Calculated properties

[r2SCAN+rVV10] ZnTe, Ptᵢ defect: nearest-neighbor Pt-Zn distance (charge state -1) = 2.51 Å, nearest-neighbor Pt-Zn distance (charge state -2) = 2.42 Å